Calculated properties

H2 adsorbed on Al/Co-terminated CoAl(110) precovered with 14.3 Al per nm², 0.91 nm² cell | RPBE//rev-vdW-DF2 (remark: the same calculation in rev-vdW-DF2 missed its lab check on clean surfaces; an adsorbed state may be short-lived; it may split as it lands) | change in adsorption energy from the clean surface (positive if weaker) 0.00 eV
CH3CCH2 on the θ-CuAl2(101) surface terminated by Al and Cu | r2SCAN+rVV10//rev-vdW-DF2 (remark: the same calculation in rev-vdW-DF2 missed its lab check) | formation energy (against CH4(g) and H2(g)) 2.70 eV
beta-Ga2O3, S_O-Ga_i, lowest-energy structure taken separately for each charge | HSE06 (remark: not checked against measurements) | change in formation energy at a hydrostatic volume change of -1.5% (charge +1, Fermi level at the valence band top) 565 meV | change in formation energy at a hydrostatic volume change of +1.5% (charge +1, Fermi level at the valence band top) -554 meV | change in formation energy at -2% biaxial strain in the (001) plane (charge +1, Fermi level at the valence band top) 811 meV | change in formation energy at +2% biaxial strain in the (001) plane (charge +1, Fermi level at the valence band top) -755 meV | change in formation energy at -1% strain under uniaxial stress along [100] (charge +1, Fermi level at the valence band top) 76 meV | change in formation energy at +1% strain under uniaxial stress along [100] (charge +1, Fermi level at the valence band top) -80 meV
A-type La2O3, Hf_La-Hf_La, charge +1, spin 1/2, about C1 symmetry, nucleus: La with 7 O at 2.39 to 2.63 Å, 4.01 Å from the atom with the most spin | r2SCAN on HSE06 geometries (remark: this charge is never the stable one; the isotropic part lacks core polarization) | isotropic ¹³⁹La hyperfine coupling a 19.0 MHz | axial ¹³⁹La hyperfine coupling b (A∥ = a + 2b) 0.55 MHz